Calculated properties

## bare Ag(111) surface, adsorbed product of the step MoO2Cl2 → MoO2Cl* + Cl*, coverage 0.87 × 10¹⁴ cm⁻²
r2SCAN on r2SCAN+rVV10 geometries results
remark: the product may have lower forms
work function after adsorption: 5.15 eV

## bare W(110), adsorbed product of the step WF5* → WF4* + F* (earlier: WF6 dissociates at its bond to F), coverage 0.88 per nm²
r2SCAN on r2SCAN+rVV10 geometries results
remark: the product may have lower forms
work function after adsorption: 5.04 eV

## bare Rh(111) surface, intact adsorbed tBuOH, coverage 1.01 × 10¹⁴ cm⁻²
r2SCAN on r2SCAN+rVV10 geometries results
work function after adsorption: 3.96 eV

## Ir(111), with a quarter layer of O in fcc hollows (2×2), intact adsorbed SiMeCl3, coverage 0.98 per nm²
r2SCAN on r2SCAN+rVV10 geometries results
remark: at best metastable, as a reacted form is lower
work function after adsorption: 5.12 eV

## pristine C54 TiSi2(001), reacted SiCl2 (split into Si (on Si and Ti) and 2 × Cl (on Ti)), coverage 0.64 × 10¹⁴ cm⁻²
r2SCAN on r2SCAN+rVV10 geometries results
remark: the thin slab distorts; the surface is metastable, as it has a lower form; other products may be lower
work function after adsorption: 4.65 eV

## bare Cu(111) surface, intact adsorbed P(NMe2)3, coverage 1.14 × 10¹⁴ cm⁻²
r2SCAN on r2SCAN+rVV10 geometries results
work function after adsorption: 3.01 eV

## Ru(0001), with a full layer of H in fcc hollows, intact adsorbed SiH3(NEt2), coverage 0.99 per nm²
r2SCAN on r2SCAN+rVV10 geometries results
work function after adsorption: 4.01 eV

## clean TiN(100), adsorbed product of the step Ta(NtBu)(NEt2)3 → Ta(NtBu)(NEt2)2* + NEt2*, coverage 0.86 × 10¹⁴ cm⁻²
r2SCAN on r2SCAN+rVV10 geometries results
remark: the product may have lower forms
work function after adsorption: 2.17 eV